Within transition-state theory on rev-vdW-DF2//r2SCAN+rVV10, the reaction O-H* + Ru(tmm)(CO)3 → O-Ru(CO)3(tmm·H)* (Ru(tmm)(CO)3 = tricarbonyl(trimethylenemethane)ruthenium) at a full inhibitor layer of butanoic acid (bound by nPrCOOH + OH* → C4H7O2* + H2O; 3.4 per nm²), less one molecule per cell, on a-SiO2 with a surface OH coverage of 4.1 per nm² (surface cell area 1.45 nm², p = 10 Pa) (remark: not checked against measurements; an unconfirmed saddle; one patch of a glass that a learned potential made; the slab has a lower form; with estimated vibrations) is found to have a Arrhenius activation energy of the reaction from the adsorbed state (250 °C) of 0.94 eV, a log10 of the rate constant of the reaction from the adsorbed state in s⁻¹ (250 °C) of 3.1, a log10 of the reverse rate constant in s⁻¹ (250 °C) of 3.8 and a log10 of the forward rate per site in s⁻¹, ignoring the reverse reaction (250 °C) of -6.1. The reaction O-H* + MoO2Cl2 → O-MoO2Cl* + HCl at a full inhibitor layer of bis(dimethylamino)dimethylsilane (bound by SiMe2(NMe2)2 + H* → SiC4H12N* + C2H7N; 2.0 per nm²), less one molecule per cell, on OH/NH-covered β-Si3N4(0001), with 6.0 OH nm⁻² and 6.0 NH nm⁻² (surface cell area 1.50 nm², p = 10 Pa) was studied in transition-state theory on rev-vdW-DF2//r2SCAN+rVV10 (remark: not checked against measurements; the slab has a lower form; with estimated vibrations), where its Arrhenius activation energy of the reaction from the adsorbed state (400 °C) equals 1.02 eV, its log10 of the rate constant of the reaction from the adsorbed state in s⁻¹ (400 °C) equals 5.6, its log10 of the reverse rate constant in s⁻¹ (400 °C) equals 7.3, its Arrhenius activation energy of desorption of the gaseous product (400 °C) equals 0.47 eV, its log10 of the rate constant of desorption of the gaseous product in s⁻¹ (400 °C) equals 11.3 and its log10 of the reaction probability per collision (400 °C) equals -5.9.